DFT results

- Fe3TiAs4 (Pm, monoclinic): r2SCAN meta-GGA bulk modulus B 88 GPa
- MnCu5O4 (C2/m, monoclinic): r2SCAN+U atomic volume 12.1 A^3/atom
- Cr4Si3 (R-3, rhombohedral): r2SCAN meta-GGA formation energy from the elements -0.06 eV atom⁻¹
- TaHgF6 (P-1, triclinic): rev-vdW-DF2 volumetric mass density 5.64 g/cm³, energy above the convex hull of competing phases -8 meV/atom